With r²SCAN, we obtain for Mn2FeSn2 (C2/m) a maximum local magnetic moment of 3.62 Bohr magnetons, a μ_0M_s of 1.23 T, a Fermi-level spin polarization magnitude of 37 % and an energy of the lowest non-ferromagnetic order relative to the ferromagnetic state of 6.5 meV per magnetic atom. With PBE, we obtain for Tm2AlO4Br (#63) (remark: 4f levels left out) a calculated VBM–CBM gap of 4.62 eV. With r²SCAN, we obtain for Mg4Ir4BP (#5) (spin polarization neglected) a formation energy per atom of -0.57 eV per atom. Calculations on LuMn2B2 (#139) with r²SCAN yield a formation energy per atom of -0.45 eV per atom. With DD-r2SCANH with spin-orbit coupling, we obtain for KPbO(BO3) (#62) an excess of the smallest direct bandgap over the fundamental bandgap at the DD-r2SCANH level of 0.00 eV. With r2SCAN+U+rVV10, we obtain for V2O2(SO4)3 (#5) (element: Li) a calculated band gap after filling with lithium of 0.62 eV. Calculations on ZrMnFePd5 (#107) with r²SCAN yield a ρ of 10.04 g cm⁻³, a decomposition energy (negative if stable) of 62 meV per atom, a cohesive energy per atom of 4.80 eV per atom and a DOS at the Fermi level of 0.20 per eV per atom. Calculations on CsTl2SbF6 (#146) with r2SCAN+rVV10 yield a volume per atom of 20.5 Å3/atom. With r²SCAN, we obtain for Ba4MnO5 (#59) a maximum local magnetic moment of 3.91 Bohr magnetons, a μ_0M_s of 0.00 T and an energy of the lowest non-ferromagnetic order relative to the ferromagnetic state of -81 meV per magnetic atom. With r²SCAN, we obtain for LaBe2H7 (#7) a formation energy per atom of -0.32 eV per atom. Calculations on perovskite SrBiO3 with PBE yield a formation energy per atom of -1.82 eV per atom. With r²SCAN, we obtain for TaNi (#221) a formation energy per atom of -0.05 eV per atom.